DFT results

Cu6GeO8 (Fm-3m), at 6 GPa by r2SCAN -> electronic DOS in a window of about ±0.4 eV centered on the Fermi energy 0.414 states/eV per atom
LuTaO4 (Cmc21) by optPBE-vdW -> harmonic average of the effective mass of holes over crystal directions 1.883 m_0
VCrMoMn (P42/mmc) by PBEsol -> volume 12.4 Å3/atom
δ-vanadyl phosphate by vdW-DF3-opt1 -> electron effective mass 2.82 m_0
MnCoFe2Ni2 (P2/m), on the lattice of MnCoPt2Ni2 by HSE06 -> theoretical energy gap 0.00 eV
Sb3S3O (P63/m) by SG4 -> volume 23.1 Å3/atom
Pd3TeS3Se2 (P3m1) by HSE06+D3(BJ) -> electronic DOS in a window of about ±0.2 eV centered on the Fermi energy 0.285 states/eV per atom
Cd2SnS2Te (P-3m1), on the lattice of Pb2SnS2Te by HSE06 -> theoretical direct band gap 0.698 eV
CdInAsTe (R3m) by PBEsol -> C44 16.31 GPa, Poisson's ratio (Hill) 0.322, speed of sound (longitudinal, polycrystalline) 3.562 km/s, S-wave velocity of the polycrystalline material 1.825 km/s, elastic-constant Debye temperature T_D 193.6 K
Ba2CoZnO2S2 (P3m1) by CHGNet 0.3.0 (machine-learned potential) -> Hill-averaged shear modulus G_H 8.50 GPa, Young's modulus E in the Hill approximation 24.12 GPa, C11 58.53 GPa, C12 43.46 GPa, C13 43.52 GPa, C33 66.85 GPa
ordered Sn0.2Ge0.8Se (Immm), -1% uniaxial strain along [001] by r2SCAN -> longest Se–neighbour distance in the first coordination sphere 2.949 angstrom
SrCr2NiF8 (Cmmm) by PBEsol -> ΔE_f -2.40 eV atom⁻¹
C12H18As2O5 (P1), at 1.5 GPa by rVV10 -> electron effective mass 1.41 m_0
Ta5Hf4Ni (P4/mmm) by r2SCAN -> electronic DOS in a window of about ±0.2 eV centered on the Fermi energy 1.136 states/eV per atom
MgCd2Hg2Se5 (C2221) by PET-MAD-S 1.6 (machine-learned potential) -> Hill-averaged shear modulus G_H 14.67 GPa, Young's modulus E in the Hill approximation 39.87 GPa, largest normal-mode wavenumber at the simulation cell's Brillouin-zone center 294.0 cm⁻¹, total-energy difference E − E(ordered I-4m2) 3.110 meV atom⁻¹, Poisson's ratio (Hill) 0.359, speed of sound (longitudinal, polycrystalline) 3.318 km/s
Ti5Se6Te4 (P-3m1) by rVV10 -> C33 39.12 GPa, C44 12.19 GPa, Poisson's ratio (Hill) 0.264